Calculated properties

* MgMnF6 in R-3, rhombohedral, temperature: 300: r²SCAN+U (remark: without scattering by spins) largest principal value of the r2SCAN+U BTE lattice thermal conductivity tensor at 300 K 10.39 W m⁻¹ K⁻¹, directionally averaged isotopically pure lattice thermal conductivity κ_lat at 300 K from the Boltzmann transport equation with r²SCAN+U 8.51 W m⁻¹ K⁻¹, lattice thermal conductivity along the a axis at 300 K from the Boltzmann transport equation with r2SCAN+U 7.55 W m⁻¹ K⁻¹, r2SCAN+U phonon thermal conductivity in the b direction at 300 K from the Boltzmann transport equation 7.55 W m⁻¹ K⁻¹, r²SCAN+U Boltzmann transport lattice thermal conductivity κ_lat along [001] at 300 K 10.39 W m⁻¹ K⁻¹
* Zn3BeS4 in P-43m, cubic, temperature: 300: r²SCAN r2SCAN Boltzmann-transport lattice thermal conductivity κ_l along the best-conducting direction at 300 K 18.01 W m⁻¹ K⁻¹, isotope-pure κ_ph at T = 300 K, averaged over directions (BTE, r2SCAN) 19.39 W m⁻¹ K⁻¹, τ_4ph⁻¹/τ_tot⁻¹ for heat-carrying modes (r2SCAN-BTE, T = 300 K) 9.2 %, mean free path above which phonons carry half of the heat at 300 K (Boltzmann transport, r²SCAN) 160.0 nm, phononic thermal conductivity κ_ph parallel to the crystallographic a axis at 300 K from the BTE at the r2SCAN level 18.01 W m⁻¹ K⁻¹, b-axis lattice thermal conductivity at 300 K from the Boltzmann transport equation with r2SCAN 18.01 W m⁻¹ K⁻¹
* Bi2TeS2 (11-20) surface in R3m, rhombohedral: r²SCAN+rVV10 surface energy 0.55 J m-2
* BaSrTi2O6 in P4/mmm: r²SCAN with the gap of HSE06, with independent particles highest principal refractive index n_max (λ → ∞) 2.27, E_0 (Wemple-DiDomenico model) 7.0 eV
* NaCdBS3 in Cc, (001) surface: r²SCAN+rVV10 (remark: may be polar) surface energy 0.44 J m-2
* Sr2PbNbO6 in P21/c, monoclinic: r²SCAN root mean square Fermi velocity 4.07 10⁵ m/s, plasma frequency ω_p along a 2.50 eV, plasma frequency for light polarized along b 2.48 eV, plasma frequency along the c axis 2.43 eV
* scheelite-type YCrO4: r²SCAN ΔH_f -2.83 eV per atom
* BiF3 in R-3c: r²SCAN energy separation to the next conduction band at the CBM 0.02 eV, hole effective mass in the lightest direction 0.31 m_0, m_h* along the heaviest direction 0.31 m_0, energy separation between the VBM and the opposite-spin valence band edge 0.00 eV
* Cr2O4F in C2/c, monoclinic, gap: HSE06, wavelength: 193, thickness: 500: an independent-particle absorption spectrum (r²SCAN, shifted to HSE06's gap) computed offset of the absorption edge above E_g 0.21 eV, n(193 nm) 1.98, birefringence at a wavelength of 193 nm 0.389
* Cu4Zn3As2 in I4/mmm: r²SCAN+D4 ΔH_f 0.02 eV per atom
* Ti2NbB6 in P6/mmm, hexagonal: GGA-PBEsol resistivity ρ at 300 K 5.0 μΩ·cm
* TiAuIn in F-43m, cubic, temperature: 600, bands: hse06, carriers: electrons, doping: 19: AMSET without the carriers' screening of phonons (r²SCAN's bands fitted to HSE06's, with spin-orbit coupling) thermoelectric power from AMSET for 10¹⁹ electrons/cm³ at 600 K -444 uV/K, (S²σ)_max (n-type, T = 600 K, AMSET) 77.3 μW/(cm K²), AMSET-calculated best-axis power factor (PF) at 600 K, maximized over electron concentration 77.3 μW/(cm K²), AMSET peak σS² along the most favourable axis divided by σS² along the least favourable axis at equal n-type doping and 600 K 1.0, peak dimensionless figure of merit for electron carriers at 600 K with an assumed phonon thermal conductivity κ_ph 1.98
* CuO in P2/m, monoclinic, temperature: 300: r²SCAN+U four-phonon scattering fraction for heat-carrying modes at 300 K from the Boltzmann transport equation with r2SCAN+U 5.9 %, MFP above which phonons contribute half of κ_L at 300 K from the Boltzmann transport equation with r²SCAN+U 65.8 nm
* Li2MgGa (111) surface in F-43m, cubic: GGA-PBEsol surface energy 0.77 J m-2
* SbN in P63mc, (11-20) surface: r²SCAN surface energy 0.01 J m-2
* MoSiSe4 in P-3m1, trigonal: vdW-DF-cx net magnetization 0.00 μB/atom
* HgIn6Te4 (010) surface in P-1, triclinic: r²SCAN+rVV10 surface energy 0.39 J m-2
* CuAu3Ga2Al2Te8 in P2, monoclinic: AMSET without the carriers' screening of phonons (r²SCAN's bands fitted to HSE06's, with spin-orbit coupling) μ_h (AMSET, 600 K) 12 cm2/V·s, maximum p-type power factor at 600 K from AMSET 14.3 μW/(cm K²), Seebeck coefficient calculated with AMSET at 600 K and a hole concentration of 10¹⁹ cm⁻³ 481 uV/K, peak p-type ZT at 600 K with an assumed lattice thermal conductivity 0.62, AMSET hole mobility along the second-best axis at 600 K 9 cm2/V·s, intrinsic hole–polar-phonon scattering rate at 600 K 103.2 per ps
* CdZnInOF5 in Cmm2, orthorhombic: r²SCAN+rVV10 bulk modulus B 112 GPa
* Sc8N7 in Fm-3m: GGA-PBEsol rigidity modulus 146 GPa, elastic modulus (E) 350 GPa
* chalcopyrite InGaP2 in I-42d: G0W0 with spin-orbit coupling computed band-gap energy 2.06 eV [experimental value: In0.5Ga0.5P (alloy): band gap 1.99 eV (13 K, direct)]
* La2Be2SiO7 in C2/c, monoclinic: Boltzmann equation in r²SCAN Wigner coherence term as a fraction of the total lattice thermal conductivity at 300 K (r2SCAN, Boltzmann transport) 8.67 %, max/min LTC anisotropy at 300 K (DFT-r2SCAN + BTE) 1.14, lowest directional κ_L at 300 K (r2SCAN) 6.20 W m⁻¹ K⁻¹, average phonon broadening relative to mode frequency at 300 K from the BTE with the r2SCAN functional 1.85 %, mean κ_lat at T = 300 K obtained by solving the phonon Boltzmann equation with r2SCAN force constants 6.60 W m⁻¹ K⁻¹
* ZnMo3Te4 in P-1, triclinic: r²SCANh (remark: with spin-orbit coupling) formation energy ΔE_cp relative to the most competing phases 51 meV/atom
* FeSb(P2O7)2 in Pna21, orthorhombic: r²SCAN+U ΔH_f -2.21 eV per atom